Q: What does DD-PBE0 on HSE06 geometries give for a vacancy on the N sublattice neighboring Zr at the Al position in wurtzite aluminum nitride (charge +1, spin 1/2, about Cs symmetry, nucleus: Al with 4 N at 1.89 to 1.90 Å, 3.19 Å from the atom with the most spin) (remark: the isotropic part lacks core polarization)?
A: The isotropic component of the aluminum-27 hyperfine interaction is 10.5 MHz and the axial part b of the aluminum-27 hyperfine interaction (A∥ = A_iso + 2b) is 0.90 MHz.

Task: estimate the PBEsol on HSE06 geometries result for Hf at the Al position neighboring Ga at the Al position in θ-alumina (charge 0, spin 1/2, on the Al site with 4 O at a mean 1.77 Å and the Al site with 6 O at a mean 1.93 Å, about C1 symmetry, nucleus: Al with 6 O at 1.79 to 2.01 Å, 3.06 Å from the atom with the most spin) (remark: this charge is never the stable one; the isotropic part lacks core polarization).
Answer: isotropic component of the aluminum-27 hyperfine interaction 78.3 MHz and axial part b of the aluminum-27 hyperfine interaction (A∥ = A_iso + 2b) 2.24 MHz

Task: estimate the DD-PBE0 on HSE06 geometries result for a substitutional Be dopant neighboring a substitutional Al dopant in cubic diamond (carbon) (charge 0, spin 1/2, about Cs symmetry, nucleus: Al with 6 C at 1.87 to 2.22 Å and 1 Be at 1.94 Å, part of the defect, 1.97 Å from the atom with the most spin) (remark: the isotropic part lacks core polarization).
Answer: isotropic component of the aluminum-27 hyperfine interaction -57.5 MHz and axial part b of the aluminum-27 hyperfine interaction (A∥ = A_iso + 2b) 12.4 MHz

Task: estimate the hybrid DFT (HSE06) result for Na at an interstitial site neighboring Al at the Si position in alpha-quartz silica [P3₂21, no. 154] (charge -1, spin 1/2, about C1 symmetry, nucleus: Al with 4 O at 1.71 to 1.78 Å, part of the defect, 3.24 Å from the atom with the most spin) (remark: this charge is never the stable one; the isotropic part lacks core polarization).
Answer: isotropic component of the aluminum-27 hyperfine interaction 1.23 MHz and axial part b of the aluminum-27 hyperfine interaction (A∥ = A_iso + 2b) -0.27 MHz

Task: estimate the hybrid DFT (HSE06) result for Ta at the Hf position neighboring Al at the Hf position in monoclinic hafnium oxide (charge -1, spin 1/2, about C1 symmetry, nucleus: Al with 6 O at 1.85 to 2.10 Å, part of the defect, 3.76 Å from the atom with the most spin) (remark: the isotropic part lacks core polarization).
Answer: isotropic component of the aluminum-27 hyperfine interaction 3.79 MHz and axial part b of the aluminum-27 hyperfine interaction (A∥ = A_iso + 2b) 0.48 MHz